First-principles data

crystal; system; functional; remark; Si 2p3/2 core-electron binding energy shift (ΔCEBE) from Si attached to H and 3 Cl in gaseous SiHCl₃ [eV]; initial-state part of the Si 2p3/2 shift (relative to Si bonded to H and 3 Cl in gaseous SiHCl3) [eV]; final-state (screening) part of the Si 2p3/2 shift (relative to Si bonded to H and 3 Cl in gaseous SiHCl3) [eV]
α-cristobalite SiO₂(101) with 4.9 Q³ silanols/nm²; "Si atom (in Cl2HSi; bonded to H and 2 Cl, and to O of the surface) of the adsorbed product of the step O-H* + SiHCl3 → O-SiHCl2* + HCl, adsorbed at an areal density of 0.61/nm²"; r2SCAN ΔSCF on r2SCAN+rVV10 geometries; "not checked against measurements; the product may have lower forms"; -0.23; 0.25; -0.48